DFT results

GGA-PBEsol gives Ag replacing Pt (Ag(Pt)) in PtPdSi in I-4m2 (1 of 8 replaced) (remark: doubtful) a substitution energy of 1.74 eV.
PBE+D3(BJ) gives Al substituting for Zn (site 4 of 6) in Zn6S5Se in P3m1 (1 in 18) a substitution energy of 1.03 eV.
GGA-PBEsol gives Mn replacing Mg (Mn(Mg)) in Mg2VBr6 in P-31m (1 of 6 replaced) a substitution energy of 2.32 eV.
RPBE predicts that vanadium replacing Si (site 1 of 2) in GeSi2N4 in P2_1/m (1 of 8 replaced) (remark: doubtful: it includes the strain energy of another functional's geometry) has a substitution energy of 1.53 eV.
SevenNet-0+D3(BJ) (machine-learned potential) predicts that Al replacing Mg (Al(Mg)) in ordered Mg0.5Zn0.5Cl2 in P-4m2 (1 of 4 replaced) has a substitution energy of 0.68 eV.
SCAN predicts that As replacing S (As(S)) in ordered HgS0.5Te0.5 in P-4m2 (-0.5% biaxial strain in the (001) plane, 1/8 doping) (remark: doubtful: it includes the strain energy of another functional's geometry) has a substitution energy of 0.73 eV.
MACE-MPA-0 (machine-learned potential) gives In substituting for Ga in CuAu-ordered Ga2SbAs in P-4m2 (1 in 16) a substitution energy of 0.23 eV.
GGA-PBEsol gives Ge replacing Si (Ge(Si)) in Co2HfSi2 in I4/mmm (1 of 10 replaced) a substitution energy of 0.87 eV.